When an O vacancy near the interface of amorphous SiO2 on monolayer MoS2 (1.8 Å into the amorphous SiO2 from interface 1) is calculated with HISS (remark: one site in one model; shallow levels aren't counted; includes a wider rearrangement of the stack), the stable charge with the Fermi level at the VBM of monolayer MoS2 is 2 e and the stable charge with the Fermi level at the CBM of monolayer MoS2 is 0.00 e.
We ran HSE06+D3(BJ) on Mo on Al's site near the interface of amorphous Al2O3 on monolayer MoS2 (2.9 Å into the amorphous Al2O3 from interface 1, at a site bonded to 4 O) (remark: one site in one model; shallow levels aren't counted) and found that its stable charge with the Fermi level at the VBM of monolayer MoS2 is 2 e and its stable charge with the Fermi level at the CBM of monolayer MoS2 is 1 e.